First-principles data

| Formula | Symmetry | Case | Theory | Result |
|---|---|---|---|---|
| Gd₃Co₂Ge₃ (gadolinium cobalt germanide) | No. 63 | - | r²SCAN | average Gd Bader charge 1.44 e; average Co Bader charge -0.44 e; average Ge Bader charge -1.15 e |
| CsKNi(CN)₄ | No. 15 | - | r2SCAN + spin-orbit coupling | r2SCAN band gap with spin-orbit coupling 3.38 eV |
| ordered Zr₀.₅Ti₀.₅S₃ | No. 6 | - | r2SCAN+rVV10 | effective mass of holes in the a direction 0.43 m₀; hole effective mass along the b axis 0.91 m₀; out-of-plane hole effective mass (⊥ ab) 24 m₀ |
| CaZnSi (calcium zinc silicide) | No. 194 | - | r²SCAN | DOS at E_F 0.26 per eV per atom |
| MgBi₂ intermetallic | No. 12 | - | r2SCAN+rVV10 | D_calc 8.55 g/cm³ |
| Sc₂HfCu₄Si₄ (scandium hafnium copper silicide) | No. 71 | - | r²SCAN | calculated bandgap energy 0.0 eV |
| GdYZr₂Sb₂ (gadolinium yttrium zirconium antimonide) | No. 107 | - | r2SCAN+rVV10 | product of resistivity and electron mean free path along the least favourable axis 91.2 ×10⁻¹⁶ Ω m² |
| Pd4Cu2Ag | R-3m | - | r²SCAN | average volume of palladium atoms by Bader partitioning 15.5 Å^3; average volume of copper atoms by Bader partitioning 11.6 Å^3; average volume of silver atoms by Bader partitioning 15.2 Å^3 |
| Ba₂La₄Sb₃O₂ | No. 139 | - | r2SCAN+rVV10 | electronic density of states N(E_F) with SO coupling 0.35 per eV per atom |
| MgRh2B | Pmma | - | r²SCAN | volume 13 Å³/atom |
| CaCu₄As₂ (calcium copper arsenide) | No. 136 | - | r²SCAN | number of electrons in occupied 3d states per Cu atom 9.8; centroid of the occupied Cu 3d PDOS (E_F = 0) -3.28 eV; number of electrons in occupied 4s states per As atom 1.7; centroid of the occupied As 4s PDOS (E_F = 0) -11.80 eV; number of electrons in occupied 4p states per As atom 4.5; centroid of the occupied As 4p PDOS (E_F = 0) -3.83 eV |
| Pd₃AuSb₈ (palladium gold antimonide) | No. 148 | - | r²SCAN | interband ε_2 averaged over 800–2500 nm 37 |
| TaBS | No. 166 | - | r2SCAN+rVV10 | real permittivity ε′ at 633 nm 9.0; ε_2 at 633 nm 9.2 |
| In4Sn3O12 | P-1 | - | r²SCAN | elastic tensor component C11 272 GPa; elastic tensor component C12 154 GPa; elastic tensor component C13 144 GPa; elastic tensor component C22 248 GPa; elastic tensor component C23 134 GPa; elastic tensor component C33 255 GPa |
| LaFeGaAl₂ intermetallic | No. 123 | - | r²SCAN | net magnetic moment μ 0.0 μ_B/atom |
| Rh₄Pt₂In₂B (rhodium platinum indium boride) | No. 139 | - | r²SCAN | EFG V_zz (Rh) -2.52 ×10²¹ V/m²; Rh-site field-gradient asymmetry parameter 0.86; EFG V_zz (In) -2.06 ×10²¹ V/m²; In-site field-gradient asymmetry parameter 0.00; In NQCC (absolute value) 38.4 MHz; frequency of the uppermost In NQR line 6.40 MHz |
| Mn₂TiS₆ (manganese titanium sulfide) | No. 12 | - | r2SCAN+rVV10 shifted to the HSE06 gap | principal refractive index at 589 nm (axis inclined 31° to c) 3.56; n_b(589 nm) 3.87; principal refractive index at 589 nm (48° from a) 4.51 |
| sodium monogermanide | No. 14 | - | r2SCAN + spin-orbit coupling | spin splitting of the valence band 0.00 meV; valence-band spin-splitting coefficient α 0.00 eV Å; spin-splitting energy ΔE (CB) 0.00 meV; SOC-induced spin-splitting parameter α (conduction band) 0.00 eV Å |
| La₃Zn₉Al₂ intermetallic | No. 71 | - | r²SCAN | free-carrier plasma energy without interband screening 3.31 eV; smallest eigenvalue of the unscreened plasma frequency tensor 2.48 eV; lowest volume plasmon energy E_p 12.81 eV; plasmonic quality factor −ε_1/ε_2 at 633 nm 0.11; absorptance averaged over the solar spectrum in the opaque limit 36 %; daylight transmittance of a 10 nm film 16 % |
| La₈RuGa₂ intermetallic | No. 12 | - | r²SCAN | Fermi-level DOS projected onto La 5d orbitals (per eV per La atom) 0.74; Fermi-level DOS projected onto La 4f orbitals (per eV per La atom) 0.093; Fermi-level DOS projected onto Ru 4d orbitals (per eV per Ru atom) 0.41; Fermi-level DOS projected onto Ga 4s orbitals (per eV per Ga atom) 0.015; Fermi-level DOS projected onto Ga 4p orbitals (per eV per Ga atom) 0.16 |
| Y₈Ge₃Se₃S | No. 166 | - | r2SCAN+rVV10 | NN Y–Ge separation 2.83 Å; NN Y–S separation 2.85 Å; NN Y–Se separation 2.92 Å |
| MnPoI6 | P-31m | - | HSE06 | calculated bandgap energy 2.4 eV |
| La₃CeNd₂N₆ (lanthanum cerium neodymium nitride) | No. 12 | - | r²SCAN | Fermi-level DOS projected onto La 5d orbitals (per eV per La atom) 0.30; Fermi-level DOS projected onto La 4f orbitals (per eV per La atom) 0.027; Fermi-level DOS projected onto Ce 5d orbitals (per eV per Ce atom) 0.15; Fermi-level DOS projected onto Ce 4f orbitals (per eV per Ce atom) 1.00; Fermi-level DOS projected onto Nd 5d orbitals (per eV per Nd atom) 0.29; Fermi-level DOS projected onto N 2p orbitals (per eV per N atom) 0.031 |
| Mg₄Sn₃ intermetallic | No. 71 | tin-119 Mössbauer spectra | r²SCAN | average isomer shift relative to CaSnO₃ or SnO₂ 2.41 mm/s |